DFT results

triclinic GaTi₃O₈ (P1̄) by r²SCAN+U -> rigidity modulus 53 GPa, Young's modulus (Y) 143 GPa
trigonal Hf₂ZrO₆ (P3̄1m) by r2SCAN -> net magnetization 0.00 Bohr magnetons per atom
triclinic CuZn₁₄Ga₃Al₆TaV₇N₃₂ (P1) by r2SCAN -> theoretical band gap 0.98 eV
CoTe3 (Im-3) by r2SCAN -> bulk modulus K 55 GPa
ZrTc (Pm-3m), (210) surface by r2SCAN -> surface formation energy 2.53 J m-2
La3GeTe2 (P-3m1) by rev-vdW-DF2 -> crystallographic density Dx 6.32 g/cm³, energy relative to the most stable decomposition products 35 meV/atom, DOS(EF) 0.33 per eV per atom
monoclinic SrLaZnNbO₆ (P2₁) by r²SCAN+U, scaled to measurement -> r²SCAN+U emission energy Eem of Mn²⁺ 1.50 eV
monoclinic Ni₃Sb₂S₂ (C2/m) by r2SCAN -> net magnetization 0.00 Bohr magnetons per atom
Sr2TeBr2 (P-3m1) by r²SCAN+rVV10 -> crystallographic density Dx 4.40 g/cm³, energy relative to the most stable decomposition products 29 meV/atom, cohesive energy 4.11 eV/atom
Mg3Al2N4 (C2/c), Li on Mg's site by r²SCAN, against HSE06's band edges -> depth ΔE of the deepest defect level from the closer of Ec and Ev 0.69 eV, acceptor level position above Ev 0.69 eV
(010) monoclinic Zn₂₁NiIn₂Te₂₄ surface (Pm) by r2SCAN (remark: on the second side of (010), next to Ni and Zn, at a higher saddle than the lowest, with the bond at 1.27 Å) -> ETS(H₂ dissociation, r²SCAN) 0.85 eV
rhombohedral Rb₃AuSe₂ (R3̄c) by r²SCAN+rVV10 -> crystallographic density Dx 4.43 g/cm³, energy relative to the most stable decomposition products -45 meV/atom, cohesive energy 3.04 eV/atom
CsScTe2 (R-3m) by r²SCAN+rVV10, Reuss's bound at 300 K -> r2SCAN Reuss-averaged bulk modulus at 300 K 31.7 GPa
(100) monoclinic Sc₂Ga₄O₉ surface (C2/m) by r2SCAN -> ionisation energy 6.57 eV
RaRhCu (Imma) by PBEsol -> volume 20.1 Å³/atom
trigonal Cs₂Sr₇ (P3̄m1) by r²SCAN+rVV10 -> volume 62.0 Å³/atom